First-principles data

| Formula | Symmetry | Theory | Bulk modulus [GPa] |
|---|---|---|---|
| In2Ga2PSb3 | Cm | SevenNet-l3i5 (machine-learned potential) | 39 |